Computed values

Ba2TiPtO6 in Fm-3m, #225, fixed Ba2ZrPtO6 cell by DD-r2SCANH+SOC → calculated band gap 2.09 eV
Y2AsN in P4/mmm, #123 by vdW-DF2 → calculated band gap 0.00 eV
Lu4Pt4AlGa in C2/m, #12 by HISS → calculated band gap 0.00 eV
Al2CrN3 in C2/m, #12, fixed Sc2CrN3 cell by PBE0 → calculated band gap 2.98 eV